Simulation summary

Within rVV10, RhSbSe4 in C2/m, No. 12 is found to have an average volume per atom of 24 Å³ per atom.

LaCu4AsP2 in P4/nmm, No. 129 was studied in HSE06, where its density of states N(E) averaged over approximately EF ± 0.4 eV equals 0.127 states/eV per atom.

the Fe3CoNi6(010) surface in P2_1/m, No. 11 (thickness t = 6.0 Å) was studied in r2SCAN, where its nearest-neighbor distance averaged over all atoms equals 2.425 angstrom, its separation of the film's two opposite outermost atomic planes equals 4.111 angstrom and its minimum nearest-neighbour distance equals 2.400 angstrom.

Within r2SCAN, the (001) surface of rock-salt GaP in Fm-3m (12.7 Å film) is found to have a surface energy of 0.4 J/m2. Experimentally, GaP (F-43m) has a surface energy of 1.5 J/m² (single crystal, (110) face, indentation bend fracture).

Within r2SCAN, an Au_Mg center in MgLaCuGa2 in I-4m2, No. 119 (1 in every 5 substituted) is found to have a density of states N(E) averaged over approximately EF ± 0.4 eV of 0.460 states/eV per atom.

Within r2SCAN, the Ca3Al2Si2(010) surface in Immm, No. 71 (thickness t = 6.7 Å) is found to have a surface energy of 1.0 J/m2.

Within r2SCAN, ScAl3Te6 in R3, No. 146 is found to have an average volume per atom of 28 Å³ per atom.

Within r2SCAN, Be2HgZnSe4 in Cm, No. 8 is found to have a lattice parameter a of 13.15 angstrom, a lattice parameter b of 3.893 angstrom, a unit-cell edge length c of 6.785 angstrom and a conventional-cell β of 99.74 degrees.

Within PBEsol+U, Cs2UI4Br2 in I4/mmm, No. 139 is found to have a total magnetic moment per atom of 0.2 μB per atom.

Ir2NiO6 in P4_2/mnm, No. 136 was studied in r2SCAN, where its total magnetic moment per atom equals 0.2 μB per atom.

the NbW4(100) surface in C2/m, No. 12 (thickness t = 13.0 Å) was studied in PBEsol, where its surface energy equals 3.8 J/m2.

Within SCAN, the B2NP(110) surface in Pmc2_1, No. 26 (thickness t = 7.5 Å) is found to have an ionization potential (IP) of 5.4 eV.

The (11-20) surface of WMoGe2 in P-6m2 (11.1 Å film) was studied in PBEsol, where its calculated E_gap equals 0.0 eV.

Within r2SCAN, a Zn_As center in Mn4AlC2As in P-6m2, No. 187 (1 in every 4 substituted) is found to have a lattice parameter a of 2.913 angstrom, a unit-cell edge length c of 12.45 angstrom, a mean distance between the dopant and its 6 nearest neighbours of 2.611 angstrom and a volumetric strain based on volume per atom of 0.054 %.

An ultrathin sheet of ordered WS1.5Se0.5 in Pc, No. 7 (layer number N = 1) was studied in revTPSS (remark: doubtful), where its ionization potential (IP) equals 5.4 eV.

An As_Sn center (site 3 of 8) in ordered Sn0.5Ge0.4375Si0.0625 in P1, No. 1 (1 in every 16 substituted) was studied in r2SCAN, where its lattice parameter a equals 4.310 angstrom, its lattice parameter b equals 7.465 angstrom, its unit-cell edge length c equals 14.79 angstrom, its mean distance between the dopant and its 4 nearest neighbours equals 2.599 angstrom and its volumetric strain based on volume per atom equals -0.825 %.